Computed values

We ran DFT-PBEsol on the band of the bend of SiH bonded to three Si (2 modes per cell) at the reacting site after the step Ge2H6(g) → Ge2H5* + H* (at neighbouring atoms of two dimers in one row (bare Si and bare Si)) on clean Si(001)-2×1 (2.4 nm² cell) (remark: not checked against measurements; the product may have lower forms) and found that its integrated IR absorption intensity per cell, polarised along the surface normal is 0.6 km/mol.